DFT results

crystal, space group, system, theory, result
AlVSe2S2, Pm, 1 + 1 superlattice, LDA (VWN), net spin moment 0.00 μB/atom
Co2Ni2SiGe3, Pm, 1 + 1 superlattice, DFT (PBEsol), volume 12.6 Å3/atom